Computed values

Crystal	Space group	System	Theory	Remark	Maximum spin magnetic moment on a single atom [Bohr magnetons]
FeCo3Ni12	Amm2	-	HISS	-	3.421
Ba2CoB2O6	C2/m	(010) surface, 7.9 Å film	PBEsol+U	not the ground state	2.742